* Sc$_{4}$BiSb$_{2}$ (I$\bar{4}$2d), neutral point defect Sc$_\text{i}$, supercell size: 28 atoms, reference: pure elements: LDA (remark: doubtful: it includes the strain energy of another functional's geometry) formation energy 1.64 eV
* ZrPdIn2 (P4/mmm), neutral In-on-Pd antisite, 32-atom cell, from the pure elements: SCAN+rVV10 (remark: doubtful: it includes the strain energy of another functional's geometry) formation energy 1.91 eV
* Pt$_{5}$SnSb (P4/mmm), neutral point defect Va$_\text{Pt}$ (12-fold site), supercell size: 28 atoms, reference: pure elements: HSE06 (remark: doubtful: it includes the strain energy of another functional's geometry) formation energy 0.37 eV
* Ca$_{3}$AsP$_{2}$ (P$\bar{6}$2m), neutral point defect Va$_\text{Ca}$ (site 1 of 2), supercell size: 36 atoms, reference: pure elements: r²SCAN+rVV10 formation energy 4.46 eV
* Ga2Al2TeSe3 (P3m1), neutral Al vacancy (site 2 of 4), 48-atom cell, from the pure elements: PBEsol+D3(BJ) (remark: doubtful: it includes the strain energy of another functional's geometry) formation energy 2.93 eV
* Ta$_{5}$WAl$_{2}$C$_{4}$ (P$\bar{3}$m1), neutral point defect W$_\text{Ta}$ (site 3 of 3), supercell size: 48 atoms, reference: pure elements: r²SCAN formation energy 2.00 eV
* RhCu$_{5}$ (Cmmm), neutral point defect Rh$_\text{Cu}$ (site 3 of 3), 36-site supercell, μ_Cu at the Cu-rich limit: r²SCAN+SOC (remark: doubtful: it includes the strain energy of another functional's geometry) formation energy 0.20 eV
* Hf$_{4}$Nb$_{2}$Al$_{3}$C$_{3}$ (C2/c), neutral point defect Va$_\text{Hf}$ (site 1 of 2), supercell size: 24 atoms, reference: pure elements: r²SCAN formation energy 5.00 eV
* CaPbTi2O6 (P4mm), neutral Ca-on-Ti antisite (site 2 of 2), 40-atom cell, from the pure elements: LDA (remark: doubtful: it includes the strain energy of another functional's geometry) formation energy 6.13 eV
* Mg$_{3}$Cd$_{3}$S$_{4}$Te$_{2}$ (Pm), neutral point defect Va$_\text{Mg}$ (site 1 of 3), supercell size: 24 atoms, reference: pure elements: AM05 (remark: doubtful: it includes the strain energy of another functional's geometry) formation energy 4.39 eV
* AgBiW$_{2}$O$_{8}$ (C2/m), neutral point defect Va$_\text{O}$ (site 2 of 5), supercell size: 24 atoms, reference: pure elements: r²SCAN+D3(BJ) (remark: doubtful: it includes the strain energy of another functional's geometry) formation energy 4.49 eV
* Pd$_{5}$Ag$_{2}$Te (I4mm), neutral point defect Va$_\text{Te}$, supercell size: 32 atoms, reference: pure elements: optB88-vdW (remark: doubtful: it includes the strain energy of another functional's geometry) formation energy 1.39 eV